Calculated properties

Crystal & Symmetry & System & Theory & Remark & Energy of formation [eV] \\
\hline
Pd2ZnIn & P4/mmm & neutral In-on-Pd antisite, 32-atom cell, from the pure elements & r²SCAN & - & 1.6 \\
FeBiO4 & Cmmm & neutral Fe vacancy, 24-atom cell, from the pure elements & HSE06 & doubtful: it includes the strain energy of another functional's geometry & 10.4 \\
CaCuIn & P31m & neutral vacant copper site (next to 3 Ca and 6 In), 27-atom simulation cell, with respect to the elemental phases & r²SCAN & - & 0.3 \\
Ti2Rh9Zn & P4/mmm & neutral titanium-on-zinc antisite, 48-atom simulation cell, with respect to the elemental phases & HSE06 & doubtful: it includes the strain energy of another functional's geometry & -2.4 \\
V3Pd4 & P6/mmm & neutral oxygen interstitial defect, Pd-rich environment, 28 atoms per supercell & r²SCAN & - & -2.3 \\
ordered Mg0.1Cd0.1Zn0.8Te & P1 & neutral vacant tellurium site (site 7 of 10), 40-atom simulation cell, with respect to the elemental phases & PBEsol & - & 3.0 \\
In5AlP6 & C2 & neutral vacant indium site (site 2 of 3), 36-atom simulation cell, with respect to the elemental phases & r2SCAN+D4 & - & 5.0 \\
ZrV3C4 & R-3m & neutral vacant vanadium site (site 1 of 2), 32-atom simulation cell, with respect to the elemental phases & r²SCAN & - & 6.0 \\
YSiO & R-3m & neutral vacant silicon site, 24-atom simulation cell, with respect to the elemental phases & LDA & doubtful: it includes the strain energy of another functional's geometry & 2.2 \\
Mn5Fe3 & Cmmm & neutral vacant iron site (next to 4 Fe and 8 Mn), Mn-rich environment, 32 atoms per supercell & PET-OMat-S (machine-learned potential) & - & 2.3 \\
ordered Sn0.1875Ge0.8125 & Cm & neutral vacant tin site (site 2 of 3), Sn-rich environment, 32 atoms per supercell & r²SCAN & - & 1.8 \\
Al2NP & Pmn21 & neutral nitrogen self-interstitial, 32-atom simulation cell, with respect to the elemental phases & LDA & doubtful: it includes the strain energy of another functional's geometry & -0.1 \\